First-principles data

1. fluorinated monoclinic HfO2(001), with 7.6 bridging F per nm², recoil ejection of Hf from the surface, kick along the outward normal to the Hf atom, which has 4 Hf-O and 2 Hf-F bonds to the surface and lies 1.13 Å below the highest atom, 1.06 nm² cell at 0 K, one trajectory after a recoil of 17.35 eV: r²SCAN molecular dynamics (remark: may be off, as the trajectory didn't conserve energy well) mag. moment on the Hf (atomic spheres, 13.72 fs) 0.00 Bohr magnetons, mag. moment on the Hf (atomic spheres, 25.44 fs) 0.00 Bohr magnetons, mag. moment on the Hf (atomic spheres, 41.09 fs) 0.00 Bohr magnetons, mag. moment on the Hf (atomic spheres, 58.63 fs) 0.00 Bohr magnetons, mag. moment on the Hf (atomic spheres, 76.63 fs) 0.00 Bohr magnetons, mag. moment on the Hf (atomic spheres, 103.55 fs) 0.00 Bohr magnetons